{"compound": "BaAgSe2", "space_group": "P4/nmm", "method": "r2SCAN+rVV10", "interband part of Im ε(ω) at a photon energy of 0.5 eV": 0.16, "interband part of Im ε(ω) at a photon energy of 0.75 eV": 0.10, "interband part of Im ε(ω) at a photon energy of 1 eV": 0.22, "interband part of Im ε(ω) at a photon energy of 1.25 eV": 0.33, "interband part of Im ε(ω) at a photon energy of 1.5 eV": 0.39, "interband part of Im ε(ω) at a photon energy of 2 eV": 0.98}